Computed values

1. the gas-phase reaction Cu(C5Me5)2 → Cu(C5Me5) + C5Me5: a collision-limit estimate on ωB97M-V//PBE0-D3(BJ) (remark: not checked against measurements; the functionals disagree widely) log10 of an upper bound on the high-pressure rate constant in s⁻¹ at 200 °C -2.9, log10 of an upper bound on the high-pressure rate constant in s⁻¹ at 300 °C 1.1, log10 of an upper bound on the high-pressure rate constant in s⁻¹ at 400 °C 3.9
2. gas-phase reaction Zn(C5Me5)2 → Zn(C5Me5) + C5Me5: a collision-limit estimate on PBE0-D3(BJ) (remark: not checked against measurements) log10 of an upper bound on the high-pressure rate constant in s⁻¹ at 200 °C -4.0, log10 of an upper bound on the high-pressure rate constant in s⁻¹ at 300 °C 0.3, log10 of an upper bound on the high-pressure rate constant in s⁻¹ at 400 °C 3.3
3. gas-phase reaction Te(tBu)Cl → TeCl + tBu: a collision-limit estimate on ωB97M(2)//PBE0-D3(BJ) (remark: not checked against measurements; spin-orbit coupling is treated only roughly) log10 of an upper bound on the high-pressure rate constant in s⁻¹ at 200 °C -4.6, log10 of an upper bound on the high-pressure rate constant in s⁻¹ at 300 °C -0.5, log10 of an upper bound on the high-pressure rate constant in s⁻¹ at 400 °C 2.4
4. the gas-phase reaction SF2 → SF + F: a collision-limit estimate on CCSD(T)//PBE0-D3(BJ) (remark: not checked against measurements) log10 of an upper bound on the high-pressure rate constant in s⁻¹ at 200 °C -23.9, log10 of an upper bound on the high-pressure rate constant in s⁻¹ at 300 °C -16.8, log10 of an upper bound on the high-pressure rate constant in s⁻¹ at 400 °C -11.8
5. gas-phase reaction As(CF3)3 → As(CF3)2 + CF3: a collision-limit estimate on ωB97M-V//PBE0-D3(BJ) (remark: not checked against measurements) log10 of an upper bound on the high-pressure rate constant in s⁻¹ at 200 °C -8.3, log10 of an upper bound on the high-pressure rate constant in s⁻¹ at 300 °C -3.4, log10 of an upper bound on the high-pressure rate constant in s⁻¹ at 400 °C 0.1
6. the gas-phase reaction PMe2(OMe) → PMe2 + OMe: a collision-limit estimate on r2SCAN-D4//PBE0-D3(BJ) (remark: not checked against measurements) log10 of an upper bound on the high-pressure rate constant in s⁻¹ at 200 °C -16.7, log10 of an upper bound on the high-pressure rate constant in s⁻¹ at 300 °C -10.6, log10 of an upper bound on the high-pressure rate constant in s⁻¹ at 400 °C -6.2
7. gas-phase reaction Mo(NH2)4 → Mo(NH2)3 + NH2: a collision-limit estimate on ωB97M(2)//PBE0-D3(BJ) (remark: not checked against measurements) log10 of an upper bound on the high-pressure rate constant in s⁻¹ at 200 °C -14.6, log10 of an upper bound on the high-pressure rate constant in s⁻¹ at 300 °C -8.6, log10 of an upper bound on the high-pressure rate constant in s⁻¹ at 400 °C -4.4
8. the gas-phase reaction InFCl2 → InFCl + Cl: a collision-limit estimate on PBE0-D3(BJ) (remark: not checked against measurements) log10 of an upper bound on the high-pressure rate constant in s⁻¹ at 200 °C -21.5, log10 of an upper bound on the high-pressure rate constant in s⁻¹ at 300 °C -14.8, log10 of an upper bound on the high-pressure rate constant in s⁻¹ at 400 °C -10.1
9. gas-phase reaction [ZnCl(OiPr)]2 → 2 ZnCl(OiPr): a collision-limit estimate on CCSD(T)//PBE0-D3(BJ) (remark: not checked against measurements) log10 of an upper bound on the high-pressure rate constant in s⁻¹ at 200 °C -4.1, log10 of an upper bound on the high-pressure rate constant in s⁻¹ at 300 °C 0.0, log10 of an upper bound on the high-pressure rate constant in s⁻¹ at 400 °C 2.8
10. the gas-phase reaction InH2 → InH + H: a collision-limit estimate on ωB97M(2)//PBE0-D3(BJ) (remark: not checked against measurements) log10 of an upper bound on the high-pressure rate constant in s⁻¹ at 200 °C -0.6, log10 of an upper bound on the high-pressure rate constant in s⁻¹ at 300 °C 2.2, log10 of an upper bound on the high-pressure rate constant in s⁻¹ at 400 °C 4.1
11. gas-phase reaction MgCl(NHtBu) → MgCl + NHtBu: a collision-limit estimate on CCSD(T)//PBE0-D3(BJ) (remark: not checked against measurements) log10 of an upper bound on the high-pressure rate constant in s⁻¹ at 200 °C -17.7, log10 of an upper bound on the high-pressure rate constant in s⁻¹ at 300 °C -11.3, log10 of an upper bound on the high-pressure rate constant in s⁻¹ at 400 °C -6.9
12. the gas-phase reaction SiFCl3 → SiFCl2 + Cl: a collision-limit estimate on PBE0-D3(BJ) (remark: not checked against measurements) log10 of an upper bound on the high-pressure rate constant in s⁻¹ at 200 °C -32.6, log10 of an upper bound on the high-pressure rate constant in s⁻¹ at 300 °C -23.9, log10 of an upper bound on the high-pressure rate constant in s⁻¹ at 400 °C -17.7